Calculated properties

PBEsol+D3(BJ) run on Pb5Sn3 (No. 215) finished: density of states within about 0.4 eV of the Fermi level = 0.237 states/eV per atom
r²SCAN-L run on TiTa2N3 (No. 190) finished: density of states within about 0.4 eV of the Fermi level = 0.264 states/eV per atom
HLE17 run on SnPdHf (No. 63) finished: density of states within about 0.4 eV of the Fermi level = 0.639 states/eV per atom
r2SCAN meta-GGA run on Al9Nb2Ta (No. 69) finished: density of states within about 0.4 eV of the Fermi level = 0.151 states/eV per atom
DFT-LDA run on AlMo2 (No. 164) finished: density of states within about 0.4 eV of the Fermi level = 0.519 states/eV per atom
BLYP run on SnCu10Ge (No. 12), under 1.5 GPa finished: density of states within about 0.4 eV of the Fermi level = 0.279 states/eV per atom
r2SCAN meta-GGA run on ZrKTe2 (No. 160) finished: density of states within about 0.4 eV of the Fermi level = 0.535 states/eV per atom
AM05 run on Hg2Cu2La (No. 69) finished: density of states within about 0.4 eV of the Fermi level = 0.611 states/eV per atom
HSE06 hybrid DFT run on AlGa4PN3Sb (No. 8) (remark: doubtful) finished: density of states within about 0.4 eV of the Fermi level = 0.078 states/eV per atom
vdW-DF3-opt1 run on Ir2PtNiAl2 (P4mm) finished: density of states within about 0.4 eV of the Fermi level = 0.780 states/eV per atom
PBEsol+SOC run on Co4Ni (No. 87) finished: density of states within about 0.4 eV of the Fermi level = 1.145 states/eV per atom, largest spin moment on one atom = 1.637 μB, largest orbital moment on one atom, in size = 0.073 μB
HSE06 hybrid DFT run on Zn2Sc (No. 74), cell parameters taken from TmZn2 finished: density of states within about 0.4 eV of the Fermi level = 0.513 states/eV per atom
r2SCAN meta-GGA run on Ir2Hf2Ca (No. 69) finished: density of states within about 0.4 eV of the Fermi level = 0.587 states/eV per atom
AM05 run on MgLaMn2Al (F222) finished: density of states within about 0.4 eV of the Fermi level = 1.015 states/eV per atom, spin polarisation near the Fermi level = 10.40 %, largest spin moment on one atom = 0.977 μB
r2SCAN meta-GGA run on NiCo3Si8 (No. 221), biaxial ε_∥ = +1.5%, (110) plane finished: density of states within about 0.4 eV of the Fermi level = 0.281 states/eV per atom, energy relative to the unstrained cell = 5.630 meV/atom, mean in-plane stress, positive in tension = 4.625 GPa
r²SCAN-L run on Sn2GeSi9 (P3m1), +1.2% uniaxial strain along [0001] finished: density of states within about 0.4 eV of the Fermi level = 0.121 states/eV per atom, energy relative to the unstrained cell = 1.822 meV/atom, uniaxial stress, positive in tension = 2.167 GPa
r2SCAN meta-GGA run on NiCoIr2Ge8 (No. 139) finished: density of states within about 0.4 eV of the Fermi level = 0.300 states/eV per atom, highest zone-centre vibration of the computed cell = 238.6 cm⁻¹, energy of mixing from IrCoGe4 and IrNiGe4 in the P4/mmm structure = -5.387 meV/atom
HSE06 hybrid DFT run on Pt10PbGe (P-1) finished: density of states within about 0.4 eV of the Fermi level = 0.564 states/eV per atom
HSE06 hybrid DFT run on AlSnInSc (No. 2) finished: density of states within about 0.4 eV of the Fermi level = 0.367 states/eV per atom
r²SCAN+SOC run on NbTiB4 (No. 51), 2/2 SL finished: density of states within about 0.4 eV of the Fermi level = 0.257 states/eV per atom
HSE12 run on MoNb2Ta4 (No. 65) finished: density of states within about 0.4 eV of the Fermi level = 0.565 states/eV per atom, energy of mixing from Ta4Nb3 and Ta4Mo3 in the P6/mmm structure = -13.95 meV/atom
GFN1-xTB (tight binding) run on Zr2SeS (Imma) (remark: doubtful: it relaxed to a cell whose proportions differ from the given one's by over 8%) finished: density of states within about 0.4 eV of the Fermi level = 3.596 states/eV per atom, highest zone-centre vibration of the computed cell = 196.4 cm⁻¹
vdW-DF-C09 run on Zn2PdTa3 (No. 123) finished: density of states within about 0.4 eV of the Fermi level = 0.861 states/eV per atom
mBEEF run on Pt10RhIr (No. 139), biaxial ε_∥ = +3%, (001) plane finished: density of states within about 0.4 eV of the Fermi level = 1.447 states/eV per atom